[ωB97M-V/C-PCM//B3LYP-D4] aqueous cleavage of the Ge-O bond of GeH2(GeH3)-OH (a cluster model of germanium) by HF with H3O⁺, microsolvated by 3 additional H2O, c(preassociated etchant) = 1 mol/L, associative path (remark: this method missed its lab check; the change with temperature is unreliable; rough, as its top isn't a saddle): log10 of the pseudo-first-order Eyring rate constant per bond in s⁻¹ at 80 °C and 1 mol/L preassociated etchant = 7.4
[HSE06 on r2SCAN geometries] amorphous InGaZnO4 quenched at 270 K/ps, Ga atom (neighbours O at 1.87, 1.87 and 1.87 Å; H at 1.53 Å; nearest metal Zn at 3.02 Å; 1.53 Å from the defect) at an O vacancy holding one H (charge +1; as H on metal; the missing O was bonded to 1 In and 3 Zn; nearest metals Zn at 1.9 Å, Zn at 2.3 Å, In at 2.6 Å, Zn at 2.9 Å and Ga at 3.2 Å) (remark: such values missed their lab check; a learned potential made the glass; includes a lasting rearrangement of the glass): nuclear quadrupole coupling constant C_Q of ⁷¹Ga = -30.0 MHz, EFG asymmetry parameter η = 0.16
[DD-RSH-CAM] ferroelectric orthorhombic hafnium oxide, Pd interstitial defect (Pd_{i}) (remark: a further charge may be stable; a lower state may be missing; this method missed its lab check): most positive stable charge = 4 e, lowest stable net charge = -4 e
[r2SCAN+rVV10] anatase TiO2 (100) (bulk I41/amd, free-standing slab, 3 cation layers), pristine surface (remark: not checked against measurements; it may have no barrier to the lower form; only metastable): surface energy per unit area (mean of both faces) = 1.04 J/m², E_rel with respect to the lowest minimum located for this film = 6 meV per cation, size of the vacuum-level shift from one face to the other = 0.00 eV
[optB88-vdW//r2SCAN+rVV10] clean (0001) facet of Ru, tetrakis(tert-butoxo)hafnium adsorbed on a full inhibitor layer of bis(dimethylamino)dimethylsilane (bound by SiMe2(NMe2)2 → SiC6H17N2* + ½ H2; 1.9 per nm²), less one molecule per cell,, lateral cell area: 1.57 nm² (remark: not checked against measurements): energy of molecular adsorption, with negative values meaning bound = -1.70 eV
[r2SCAN+rVV10] HCl adsorbed on bare tetragonal SrTiO3(001) with TiO2 termination, not dissociated, surface concentration 0.83E14 cm-2 (remark: the real surface's reconstruction is left out; at best metastable, as a reacted form is lower in r2SCAN+rVV10): shortest nonbonded Cl···Ti distance between adsorbate Cl and surface Ti = 3.91 angstrom, largest Cl-H bond length change, adsorbed minus free molecule = 0.003 angstrom
[HSE06 (relaxed in HSE06)] O-vacancy defect in a-In-Ga-Zn-O of metal composition In:Ga:Zn = 1:1:4 (atomic), N = 156 atoms, sample 5, E_F − E_CBM = 0, with respect to ½O2 (remark: a learned potential made the glass; not checked against measurements; corrected for the glass's own relaxation): ΔE_f(min) + ΔE_m(long-range) for charge state +2 = 3.69 eV
[binary-encounter-Bethe (BEB) theory on Hartree-Fock orbitals with an ωB97M-V threshold] gaseous GaCl3(C2H4), name: trichloro(ethylene)gallium (remark: not checked against measurements): peak total electron-impact ionisation cross-section = 16.3 Å², incident electron energy at maximum ionization cross section = 74 eV